Simulation summary

P63/mmc Sr(10-11) on Pm-3m KZnF3(100) | r²SCAN+rVV10 (remark: this method failed a lab check: work of separation) | separation work: 0.437 J/m^2
P4/nmm SnO(001) on P21/m HfSe3(001) | r²SCAN+rVV10 | separation work: 0.248 J/m^2 | shortest nearest-neighbor distance across the interface: 3.92 Å | interface dipole potential step ΔV: -0.299 eV
Fm-3m Na2O(111) on P63/mmc MoSe2(0001) | r²SCAN+rVV10 | separation work: 0.343 J/m^2 | shortest nearest-neighbor distance across the interface: 2.94 Å | interface dipole potential step ΔV: -1.29 eV
P42/mnm MgF2(110) on Fm-3m KH(100), fit 2 | r²SCAN+rVV10 | separation work: 0.524 J/m^2 | shortest nearest-neighbor distance across the interface: 1.94 Å | interface dipole potential step ΔV: 2.08 eV
HfTe3(001)/CdCl2(0001) junction | r²SCAN+rVV10 (remark: this method failed a lab check: work of separation) | separation work: 0.212 J/m^2
CaMoO4(001)/Ba2ZrS4(001) junction | r²SCAN+rVV10 | separation work: 0.755 J/m^2 | shortest nearest-neighbor distance across the interface: 2.85 Å | interface dipole potential step ΔV: 0.624 eV
P63/mmc Co(0001) on P6/mmm AlB2(0001) | r²SCAN+rVV10 | separation work: 4.16 J/m^2 | shortest nearest-neighbor distance across the interface: 1.98 Å | Φ(film) − Φ(substrate): -1.29 eV
Ca4Sb2O(001)/LaSF(001) junction | r²SCAN+rVV10 | separation work: 0.466 J/m^2 | shortest nearest-neighbor distance across the interface: 2.82 Å | interface dipole potential step ΔV: -0.476 eV